Computed values

With hybrid DFT (HSE06), we obtain for CoSi in Pnma (+0.5% uniaxial strain along [010]) a min. optical phonon freq. at Γ (imag. as negative) of -78.16 1/cm.